First-principles data

1. amorphous 10:1:1 indium-gallium-zinc oxide, In atom (bonded to 5 O; 3.93 Å from the defect) at an O vacancy holding two H (charge +2; as one H on metal and a hydroxyl; the missing O was bonded to 2 In, 1 Ga and 1 Zn; nearest metals In at 2.1 Å, Zn at 2.2 Å, In at 2.2 Å, Ga at 2.4 Å and Ga at 3.7 Å): LAK on r2SCAN geometries (remark: such values missed their lab check, which had only other elements; a learned potential made the glass) ¹¹⁵In NMR quadrupolar coupling parameter C_Q 182 MHz
2. Ta2N (P-31m), interstitial Mn: PBEsol on r2SCAN geometries (remark: not checked against measurements; it pushes an atom of N off its site) E_sol(Mn) vs. bulk Mn 5.12 eV
3. Ruddlesden-Popper phase Sr4Ti3O10 with 1 Hf substituted for Ti in a cell of 2 formula units, stress-free, space group C2/m, the ideal Ruddlesden-Popper cell's axes a ≤ b: r2SCAN+rVV10 (remark: this method missed its lab check) soft-mode frequency along the a axis 79 1/cm, frequency of the b-polarised soft phonon 80 1/cm, frequency of the c-polarised soft phonon 125 1/cm, soft-mode fraction of the ionic dielectric constant along a 0.18, fraction of the b-axis ionic permittivity due to the soft mode 0.17, relative weight of the soft mode in the phonon part of the permittivity (E ∥ c) 0.11
4. monoclinic hafnia, interstitial C, net spin 0 μB at charge 0 and 1 μB at charge -1, in a metastable form at charge 0: DFT-r2SCAN (remark: one charge is never the lowest (negative U); this method missed its lab check) trap level E_t − E_v (-/0) 2.94 eV, trap depth E_c − E_t (-/0) 1.65 eV
5. HF + GeH(GeH3)2(SiH3) → GeF(GeH3)2(SiH3) + H2 (in water), undissociated molecules at 1 mol/L in pure water, no explicit solvent: r2SCAN-D4/SMD//B3LYP-D4 (remark: checked against only a few measurements; the continuum hydrates HF too weakly) ΔG_rxn at 25 °C -26.2 kJ mol⁻¹
6. gaseous SiH(OMe), name: hydrido(methoxo)silicon: ωB97X-D3(BJ) Si–H interatomic distance (central atom to ligand) 1.545 Å, Si–O separation 1.640 Å, H-Si-O bond angle 97 °
7. AlH(CH3)2F(a) → AlH(CH3)2(a) + F(a) on RhAl(110)-Al/Rh: rev-vdW-DF2 stretched Al-F bond length in the TS geometry (bond breaking) 2.93 Å, magnitude of the TS imaginary frequency with the slab atoms held fixed 73 1/cm, Q_ads^TS (Bader, net) -0.51 e, ZPE difference between transition state and initial state -0.03 eV
8. amorphous In-Zn oxide (In:Zn = 1:3), O atom (bonded to 4 Zn; 2.58 Å from the defect) at interstitial H (charge +1; as a hydroxyl; nearest metals Zn at 2.3 Å, Zn at 2.4 Å, Zn at 2.5 Å, Zn at 2.6 Å and Zn at 2.7 Å): HSE06 on r2SCAN geometries (remark: such values missed their lab check; a learned potential made the glass) ¹⁷O NMR quadrupolar coupling parameter C_Q 2.72 MHz
9. gaseous Mn(OAc), name: (acetato)manganese: ωB97M-V//ωB97X-D3(BJ) Mn 4s character of the excess-electron orbital in the relaxed anion 79 %, Mn 3d character of the excess-electron orbital in the relaxed anion 5 %, O 2p character of the excess-electron orbital in the relaxed anion 4 %, portion of the geometry-optimised anion's extra-electron orbital falling outside the shells occupied in the free atoms 11 %, excess-electron orbital RMS radius (optimised anion) 2.3 Å
10. bare Cu(111), S atom (in CH3S; bonded to C, and to 2 Cu of the surface; one of 2 alike) of reacted Me2S2 (split into 2 × CH3S (on Cu)), coverage 1.14 per nm²: RPBE ΔSCF on r2SCAN+rVV10 geometries (remark: its lab check passed, but had no case like this; other products may be lower) S 2p3/2 BE (vs. E_F, one-point calibration to experiment) 161.82 eV
11. the gas-phase reaction In(NMe2)3 + H2O → In(NMe2)2(OH) + HNMe2: transition-state theory on CCSD(T)//PBE0-D3(BJ) (remark: not checked against measurements; the saddle lies below the separated products; the reactants first form a complex; the barrier from the reactants' complex may be much higher) log10 of the rate per molecule in s⁻¹ at a co-reactant partial pressure of 100 Pa and 200 °C 6.6, log10 of the rate per molecule in s⁻¹ at a co-reactant partial pressure of 100 Pa and 300 °C 5.9, log10 of the rate per molecule in s⁻¹ at a co-reactant partial pressure of 100 Pa and 400 °C 5.4
12. CH3NH* ⟶ CH3N* + H* at the Si-terminated (011) facet of RhSi (MnP structure type, lattice constants b < a < c): RPBE//rev-vdW-DF2 (remark: not checked against measurements) ΔE_rxn (species adsorbed separately) 1.28 eV
13. one Ag atom on suspended single-layer 1H-MoS2 with two adjacent S2 double vacancies, each an empty column: r2SCAN+rVV10 (remark: this method missed its lab check) ΔE_TS for atom permeation, referenced to the gas-phase atom 0.00 eV, transition-state energy for passing through the sheet, relative to bulk Ag 3.17 eV, energy relative to an adatom on the pristine sheet at the transition state for passing through 0.87 eV
14. molybdenum (Mo) (Im-3m, cubic), O_i diffusion, under 1 bar each of H2O and H2, as if the solution stayed dilute and no compound formed: r2SCAN + harmonic transition-state theory (remark: this method missed its lab check on diffusivities; in at least one functional the barrier is too small to resolve; rough, as the barrier is comparable to kT) log10 permeability in atoms/(m·s) at 100 °C -8.4, log10 permeability in atoms/(m·s) at 400 °C 4.3, log10 permeability in atoms/(m·s) at 800 °C 10.4
15. the gas-phase reaction V(NtBu)(OMe)3 → V(NtBu)(OMe)2 + OMe: r2SCAN-D4//PBE0-D3(BJ) (remark: not checked against measurements) bond dissociation enthalpy at 298 K 359.0 kJ mol⁻¹
16. amorphous Si3N4 surface with 4.3 NH2 nm⁻² and 4.3 NH nm⁻², reaction Mo(CO)6 → Mo(CO)5* + CO at a full inhibitor layer of trichloro(propyl)silane (bound by Si(nPr)Cl3 + H* → SiC3H7Cl2* + HCl; 2.6 per nm²), less one molecule per cell,, 1.16 nm² cell, gas at 10 Pa: transition-state theory on rev-vdW-DF2//r2SCAN+rVV10 (remark: not checked against measurements; its edge-sharing tetrahedra may be unusually reactive; one patch of a glass that a learned potential made; the slab has a lower form; with estimated vibrations) k_B T² d ln k/dT for the reaction from the adsorbed state at 250 °C 2.01 eV, log10 of the surface reaction rate constant relative to the adsorbed state, k in s⁻¹, T = 250 °C -7.1, common logarithm of the rate coefficient for the reverse process (per second) at 250 °C 6.4, log10 of the reaction probability per impingement at T = 250 °C -20.4